[rigid-ion Morse (force field)] BaSrO2 in P-3m1, No. 164, 2:2 superlattice: V/N = 19 Å³/atom